Computed values

DD-PBE0 on HSE06 geometries predicts that a Tc dopant on a Hf site in m-HfO2 (charge -2, spin 1/2, about C1 symmetry, nucleus: Tc with 6 O at 2.07 to 2.33 Å, part of the defect and with the most spin) (remark: not checked against measurements; the sign means little, as η is near 1) has a quadrupole coupling eQVzz/h of ⁹⁹Tc of 24.8 MHz.